Simulation summary

Formula	Theory	Band offset VBM(film) − VBM(substrate) [eV]	Band offset CBM(film) − CBM(substrate) [eV]
Pnnm InS(101) on Pn-3m Cu2O(111)	r²SCAN+rVV10 with HSE06 band edges	-0.434	-0.498
Ca4As2O(001) [I4/mmm]/HfO2(11-1) [P21/c] heterojunction	r²SCAN+rVV10 with HSE06 band edges	3.40	-0.403